First-principles data

crystal	space group	system	theory	remark	result	observed
monoclinic Al4 S2 Se3	C2/m	cell parameters taken from In<sub>4</sub>Se<sub>3</sub>S<sub>2</sub>	LDA	-	DOS within ~0.2 eV of E<sub>F</sub> 0.288 states/eV per atom	-
tetragonal Al1 Fe4 Si3	P4/mmm	-2.4% (100) biaxial strain, out-of-plane dimension fixed	PBEsol	-	DOS within ~0.2 eV of E<sub>F</sub> 0.412 states/eV per atom; strain energy 24.92 meV/atom; average in-plane normal stress (+ tensile, − compressive) -16.88 GPa	-
orthorhombic Ag1 Cu2 Rh1	Pmm2	-	MS-B86bl	-	DOS within ~0.2 eV of E<sub>F</sub> 0.715 states/eV per atom	-
rhombohedral Mo1 Ru1	R-3m	cell parameters taken from MoAg	r2SCAN+SOC	-	DOS within ~0.2 eV of E<sub>F</sub> 1.184 states/eV per atom	-
orthorhombic B4 Mo1 Ru2	Immm	-	LDA	-	DOS within ~0.2 eV of E<sub>F</sub> 0.461 states/eV per atom	-
rhombohedral Ba1 Ni3	R-3m	(0001)-plane biaxial strain: -3%	PBEsol	-	DOS within ~0.2 eV of E<sub>F</sub> 0.868 states/eV per atom; average band velocity magnitude at E<sub>F</sub> 2.867 10⁵ m/s; strain energy 28.59 meV/atom; average in-plane normal stress (+ tensile, − compressive) -8.354 GPa	-
trigonal S3 Se2 Sn3 Te1	P3m1	(0001)-plane biaxial strain: +0.8%	r2SCAN+rVV10	doubtful: the average over energy may be far from the value at the Fermi level itself, and can even change the other way	DOS within ~0.2 eV of E<sub>F</sub> 0.136 states/eV per atom	-
D03-ordered Fe<sub>3</sub>Al	-	(111)-plane biaxial strain: +1%	LDA	-	DOS within ~0.2 eV of E<sub>F</sub> 1.196 states/eV per atom; average band velocity magnitude at E<sub>F</sub> 1.831 10⁵ m/s; electron spin polarization in an energy window around E<sub>F</sub> 10.64 %; maximum site-projected spin moment 2.186 Bohr magnetons; magnetocrystalline anisotropy energy E<sub>MCA</sub> (positive favors an easy axis) -0.002 meV/atom; uniaxial magnetocrystalline anisotropy constant K<sub>u</sub> (positive for easy axis) -0.029 MJ/m³	unstrained Fe3Al (Fm-3m): magnetic anisotropy constant -0.008 MJ/m³ (298 K, annealed, fully ordered, 13.9 wt% Al); unstrained Fe3Al (ordered bcc, Fm-3m): ordered moment 2.14 μB (for Fe, Fe site with eight Fe neighbours)
orthorhombic Ca1 In2 Ir1	Cmcm	cell parameters taken from SrIrIn<sub>2</sub>	PBEsol	-	DOS within ~0.2 eV of E<sub>F</sub> 0.529 states/eV per atom	-
Mg3La3RuPd2	P-62m	-	r2SCAN+rVV10	-	DOS within ~0.2 eV of E<sub>F</sub> 0.665 states/eV per atom	-
rhombohedral Pt2 S3	R-3m	P = 1.5 GPa	r2SCAN+D3(BJ)	-	DOS within ~0.2 eV of E<sub>F</sub> 0.212 states/eV per atom	-
monoclinic Pt1 S4 W1	C2/m	-	r2SCAN+rVV10	-	DOS within ~0.2 eV of E<sub>F</sub> 0.439 states/eV per atom	-